{"formula": "argutite (GeO2)", "case": "F–N defect pair (FO–NO), charge +1, spin 1/2, about C2v symmetry, nucleus: Ge with 4 O at 1.81 to 1.89 Å, 1 N at 1.89 Å and 1 F at 2.07 Å, 1.89 Å from the atom with the most spin, mean of 2 alike", "xc": "PBEsol on HSE06 geometries", "remark": "the isotropic part lacks core polarization", "a_iso(⁷³Ge) [MHz]": 20.5, "b(⁷³Ge) (hyperfine tensor with A∥ = a + 2b) [MHz]": 0.35}
{"formula": "diamond-cubic Ge", "sg": "Fd-3m", "case": "Au on Ge's site, at the measured lattice, charge 0, spin 1/2, about Cs symmetry, nucleus: Ge with 4 Ge at 2.44 to 2.45 Å, 2.44 Å from the atom with the most spin, mean of 2 alike", "xc": "hybrid DFT (HSE06)", "remark": "sensitive to the k-mesh; rough, as it's sensitive to the k-mesh; the isotropic part lacks core polarization", "a_iso(⁷³Ge) [MHz]": -6.22, "b(⁷³Ge) (hyperfine tensor with A∥ = a + 2b) [MHz]": -2.38}
{"formula": "zinc-blende Si0.5Ge0.5", "case": "Cd substituting for Si (CdSi), an ordered alloy, charge 0, spin 1, about C3v symmetry, nucleus: Ge with 3 Si at 2.36 to 2.38 Å and 1 Cd at 2.60 Å, with the most spin, mean of 3 alike", "xc": "PBEsol on HSE06 geometries", "remark": "the ground state is unsure; probably depends on the cell's size; the isotropic part lacks core polarization", "a_iso(⁷³Ge) [MHz]": -7.15, "b(⁷³Ge) (hyperfine tensor with A∥ = a + 2b) [MHz]": -4.11}